DFT results

gaseous Os(PF3)4 by PBE0-D3(BJ) => shortest Os-P distance (centre to ligand) 2.181 Å, longest Os-P distance (centre to ligand) 2.237 Å, intrinsic atomic orbital charge on the central Os -0.41 e, Bader charge on the central Os -0.04 e